First-principles data

| compound | symmetry | measured | method | result |
|---|---|---|---|---|
| Zr<sub>3</sub>Nd<sub>2</sub>O<sub>9</sub> | P-1, #2 | - | HSEsol | optical dielectric constant 4.41; lowest optical phonon frequency at Γ 79 cm^-1; highest zone-centre phonon wavenumber with the longitudinal-optical (LO) correction 799 cm^-1; average frequency of the IR-active modes 153 cm^-1 |
| AuGaS2 | Ibam | - | r2SCANh | optical dielectric constant 5.97; lowest optical phonon frequency at Γ 51 cm^-1; highest zone-centre phonon wavenumber with the longitudinal-optical (LO) correction 397 cm^-1 |
| Nb8SiO22 | C2 | - | r2SCANh | optical dielectric constant 4.52; lowest optical phonon frequency at Γ 64 cm^-1; highest zone-centre phonon wavenumber with the longitudinal-optical (LO) correction 1087 cm^-1 |
| baddeleyite-type titanium dioxide | - | TiO2 (rutile, P42/mnm): electronic permittivity 7 (single crystal, direction not clearly stated) | r2SCANh | optical dielectric constant 6.32; lowest optical phonon frequency at Γ 135 cm^-1; highest zone-centre phonon wavenumber with the longitudinal-optical (LO) correction 874 cm^-1 |